Computed values

PBEsol on HSE06 geometries predicts that W on Hf's site next to Zr on Hf's site in monoclinic HfO2 (P21/c) (charge +1, spin 1/2, about C1 symmetry) has a net spin on all the Hf atoms of 0.06 electrons, a net spin on all the O atoms of 0.25 electrons, a net spin on all the W atoms of 0.69 electrons and a net spin on all the Zr atoms of 0.00 electrons.